First-principles data

Co2 Hf1 Si2 [I4/mmm], germanium replacing cobalt, 1 of 10 replaced by PET-OMat-S (machine-learned potential) → energy of substitution 2.50 eV
C1 N5 Nb4 Ta2 [P6̄m2], phosphorus replacing nitrogen (site 1 of 3), 1 of 20 replaced by r2SCAN+D3(BJ) → energy of substitution 3.05 eV
lead(IV) oxide (PbO₂) [Pnma], bromine replacing oxygen (4-fold site), 1 of 16 replaced by r2SCAN → energy of substitution 2.07 eV
Rb2KRhCl6 [P-3m1], Te substituting for Cl, 1 in 18 by N12 (remark: doubtful: it includes the strain energy of another functional's geometry) → energy of substitution 2.54 eV
Cu4 Pd1 [C2/m], gold replacing palladium, 1 of 6 replaced by PBEsol → energy of substitution 0.23 eV
zinc blende ZnSe [F4̄3m], iridium replacing zinc, 1 of 16 replaced by r2SCAN → energy of substitution 3.57 eV
La2 O6 Pt1 Zn1 [C2/m], aluminum replacing zinc, 1 of 4 replaced by PBEsol → energy of substitution -2.79 eV
Bi1 Ga3 [P4mm], indium replacing bismuth, 1 of 8 replaced by PET-OMat-S (machine-learned potential) (remark: doubtful: it relaxed to a cell whose proportions differ from the given one's by over 8%) → energy of substitution -0.11 eV
Ca2TiRh4As3 [P-4m2], Pb substituting for As (4-fold site), 1 in 9 by PET-OMat-S (machine-learned potential) → energy of substitution 1.71 eV
cubic strontium titanium oxide, tungsten replacing titanium, 1 of 8 replaced by PBEsol (remark: doubtful) → energy of substitution 3.34 eV
O4 W1 Zr1 [I4₁/amd], niobium replacing zirconium, 1 of 4 replaced by r2SCAN → energy of substitution 3.35 eV
In3 Ni2 [P3̄m1], tungsten replacing nickel, 1 of 12 replaced by PET-OMat-S (machine-learned potential) → energy of substitution 2.77 eV
Cu2 Mg3 Y3 Zn1 [P31m], nickel replacing copper, 1 of 6 replaced by MACE-MPA-0 (machine-learned potential) → energy of substitution -0.28 eV
Hf1 Ir2 Zn1 [Fm3̄m], aluminum replacing zinc, 1 of 8 replaced by r2SCAN (remark: doubtful) → energy of substitution -0.96 eV
Hf2GeSiO8 [Cmm2], In substituting for Si, 1 in 4 by HSE06 (remark: doubtful: it includes the strain energy of another functional's geometry) → energy of substitution 5.67 eV
eulytine (bismuth orthosilicate), palladium replacing silicon, 1 of 6 replaced by HSE06 (remark: doubtful: it includes the strain energy of another functional's geometry) → energy of substitution 10.98 eV